Calculated properties

We ran HSE06 on TlPd2F5 (Imma) and found that its computed min. direct gap is 2.35 eV.
We ran HSE06 on BaRu$_{2}$O$_{8}$ (barium ruthenium oxide) (C2/m) and found that its computed min. direct gap is 1.08 eV.
Experimentally, TeI (C2/m) has a band gap of 0.78 eV (β, single crystal, thermal gap from conductivity, electrical conductivity vs temperature). Experimentally, TeI (α, P-1) has a band gap of 1.3 eV (single crystal, electrical conductivity vs temperature). When beta-tellurium monoiodide is calculated with HSE06, the computed min. direct gap is 1.62 eV, the bandgap calculated with spin–orbit coupling (SOC) is 1.12 eV and the computed smallest direct gap including spin–orbit coupling (SOC) is 1.31 eV.
When Ca3SmSb3 (No. 9) is calculated with HSE06 (remark: 4f levels left out), the computed min. direct gap is 1.13 eV, the bandgap calculated with spin–orbit coupling (SOC) is 0.69 eV and the computed smallest direct gap including spin–orbit coupling (SOC) is 0.95 eV.
When Li$_{2}$CrVS$_{4}$ (lithium chromium vanadium sulfide) (C2/m) is calculated with HSE06, the computed min. direct gap is 1.67 eV.
When Tl$_{2}$CrF$_{5}$ (thallium chromium fluoride) (P4/mmm) is calculated with HSE06, the computed min. direct gap is 4.72 eV and the bandgap calculated with spin–orbit coupling (SOC) is 4.17 eV.
When Mg2Zn3SeS4 (I-4m2) is calculated with HSE06, the computed min. direct gap is 3.53 eV and the bandgap calculated with spin–orbit coupling (SOC) is 3.50 eV.
We ran HSE06 on MgO$_{7}$P$_{2}$Sn (P2$_{1}$/c) and found that its computed min. direct gap is 4.87 eV, its bandgap calculated with spin–orbit coupling (SOC) is 4.73 eV and its computed smallest direct gap including spin–orbit coupling (SOC) is 4.84 eV.